First-principles data

At the r2SCAN+rVV10 level, tetragonal RbRh4Ge3 (No. 123) shows a ρ_calc of 7.53 g/cm^3, an energy relative to the most stable decomposition products of 47 meV atom⁻¹, a cohesive energy of 4.97 eV atom⁻¹ and an electronic density of states at the Fermi level N(E_F) of 0.23 per eV per atom. At the r²SCAN level, tetragonal Sc4AsSe4 (No. 87) shows a ρ_calc of 4.69 g/cm^3, an energy relative to the most stable decomposition products of 78 meV atom⁻¹, a cohesive energy of 5.04 eV atom⁻¹ and an electronic density of states at the Fermi level N(E_F) of 0.30 per eV per atom.